Calculated properties

ordered TiPdGe0.5Si0.5 (R3m, No. 160) / B3LYP (remark: without LO-TO splitting) / highest phonon wavenumber at q = 0 (without LO–TO splitting) 309 1/cm
ordered Mg0.2Zn0.8O (R3m, No. 160) / PET-OMAD-S+D3(BJ) (machine-learned potential) (remark: without LO-TO splitting) / highest phonon wavenumber at q = 0 (without LO–TO splitting) 614 1/cm